{"compound": "Mn3FeNi4", "space_group": "No. 139", "method": "PBEsol", "formation enthalpy [eV per atom]": 0.1}
{"compound": "CaPt6B2", "space_group": "No. 191", "method": "r2SCAN", "volume per atom [Å^3/atom]": 16}
{"compound": "wurtzite AlAs", "space_group": "P63mc", "system": "+2% uniaxial strain along [0001], other dimensions held", "method": "rVV10", "orientationally averaged effective hole mass (harmonic average) [m_e]": 0.226, "ΔE vs. the undeformed cell [meV/atom]": 4.014, "stress along the uniaxial loading direction (positive for tension) [GPa]": 2.678}
{"compound": "RuNiPd4", "space_group": "No. 38", "method": "vdW-DF2", "electronic density of states near the Fermi level (within about 0.2 eV) [states/eV per atom]": 1.584, "spin polarisation in the vicinity of the Fermi level [%]": -31.86, "largest atomic spin magnetic moment [μ_B]": 1.549}
{"compound": "Sr2Si3", "space_group": "No. 63", "system": "(001) plane strained biaxially by +2.4%", "method": "r2SCAN", "cell length a [Å]": 4.889, "lattice parameter b [Å]": 26.30, "unit-cell parameter c [Å]": 3.964, "density ρ [g/cm^3]": 3.381, "mean distance to the closest neighbouring atom [Å]": 2.765, "shortest Si–neighbor distance in the first coordination shell [Å]": 2.363, "measured": "unstrained Sr2Si3 (phase not stated): density = 3.197 g/cm³ (X-ray)"}
{"compound": "Mn3Ga", "space_group": "Pmm2", "method": "HSE06", "Poisson's ratio (Hill)": 0.236, "polycrystalline P-wave velocity [km/s]": 4.255, "S-wave velocity of the polycrystalline material [km/s]": 2.500, "θD from the mean sound velocity [K]": 323.0}
{"compound": "VMo5Si2", "space_group": "No. 115", "method": "PBEsol", "electronic density of states near the Fermi level (within about 0.2 eV) [states/eV per atom]": 0.497}
{"compound": "CaScPb6", "space_group": "P4/mmm", "method": "PET-OMat-S (machine-learned potential)", "volume per atom [Å^3/atom]": 29}
{"compound": "MoCo4Pt", "space_group": "No. 216", "system": "+3% equibiaxial strain in (001), other strain components zero", "method": "PBEsol", "remark": "doubtful", "mean distance to the closest neighbouring atom [Å]": 2.467, "shortest Mo–neighbor distance in the first coordination shell [Å]": 2.716, "longest Mo–X distance (X = first-shell neighbor) [Å]": 2.882}
{"compound": "AgAlS2", "space_group": "No. 156", "method": "r²SCAN+rVV10", "formation enthalpy [eV per atom]": -0.9}
{"compound": "Zr3S4Te2", "space_group": "No. 156", "system": "at 3 GPa", "method": "r²SCAN+D3(BJ)", "electronic density of states near the Fermi level (within about 0.2 eV) [states/eV per atom]": 0.225}
{"compound": "Ti3AuIn2", "space_group": "P4/mmm", "system": "-1.5% biaxial strain in the (001) plane", "method": "WC", "electronic density of states near the Fermi level (within about 0.2 eV) [states/eV per atom]": 0.982}
{"compound": "Zr2SiGeO8", "space_group": "No. 51", "method": "PBEsol", "formation enthalpy [eV per atom]": -2.7}
{"compound": "Rb2PbHfSe4", "space_group": "No. 10", "method": "PET-OMat-S (machine-learned potential)", "GH [GPa]": 19.94, "Young's modulus (Voigt–Reuss–Hill average) [GPa]": 49.81, "Poisson's ratio (Hill)": 0.249, "polycrystalline P-wave velocity [km/s]": 3.204, "S-wave velocity of the polycrystalline material [km/s]": 1.853, "θD from the mean sound velocity [K]": 194.6}
{"compound": "HfGeN2O", "space_group": "Cc", "system": "-1% biaxial strain in the (001) plane", "method": "HSE06", "calculated Eg (direct) [eV]": 4.860, "ΔE vs. the undeformed cell [meV/atom]": 2.077, "mean in-plane stress σ∥ (positive = tensile) [GPa]": -1.856}
{"compound": "Co3Ge", "space_group": "No. 221", "method": "PET-OMat-S (machine-learned potential)", "polycrystalline P-wave velocity [km/s]": 5.108, "S-wave velocity of the polycrystalline material [km/s]": 2.388, "θD from the mean sound velocity [K]": 356.1}